Calculated properties

wet-chemical Si-H bond oxidation by aqueous H₂O₂ in a SiH(SiH₃)₂-H cluster representing silicon, 3 additional explicit water molecules, 1 M etchant, stepwise oxidation / r2SCAN-D4/SMD//B3LYP-D4 (remark: this method missed its lab check; in ωB97M-V/SMD it lies below a neighboring minimum, so is no barrier from that side) / relative Gibbs free energy of TS1 (Si-O bond forming and 2 H transfers, 25 °C, separated reactants set to zero): 89.2 kJ/mol
Si–H oxidation reaction of Si(OH)F₂-H with the HO₂⁻ ion in aqueous solution, 3 additional explicit water molecules, 1 M etchant, stepwise oxidation / ωB97M-V/C-PCM//B3LYP-D4 (remark: this method missed its lab check; the vibrations don't confirm a saddle) / free energy of the Si–O bond-forming transition state TS1 relative to the isolated reactants at 25 °C: 26.2 kJ/mol
aqueous-phase Si-N cleavage by HF + AcOH in Si(NH₂)₂F-NHSiH₃ (SiN cluster model), 3 more waters included explicitly, 1 mol dm⁻³ etchant with its components already associated, proceeds associatively / LC-ωPBE-D3(BJ)/SMD//B3LYP-D4 (remark: this method missed its lab check; in ωB97M-V/SMD it lies below a neighboring minimum, so is no barrier from that side) / free energy of the Si–F bond-forming transition state TS1 relative to the isolated reactants at 25 °C: 5.9 kJ/mol / G(TS2) − G(separated reactants) for H transfer at 25 °C: -56.5 kJ/mol / G(TS4) − G(separated reactants) for H transfer at 25 °C: -87.5 kJ/mol
oxidation reaction between H₂O₂(aq) and the silicon-carbon bond of Si(OSiH₃)₃-CH₃ (cluster representation of a low-permittivity organosilicate), 3 additional explicit water molecules, 1 M etchant, stepwise oxidation / ωB97M-V/C-PCM//B3LYP-D4 (remark: this method missed its lab check; in ωB97M-V/SMD it lies below a neighboring minimum, so is no barrier from that side) / relative Gibbs free energy of TS1 (Si-O bond forming and 2 H transfers, 25 °C, separated reactants set to zero): 111.9 kJ/mol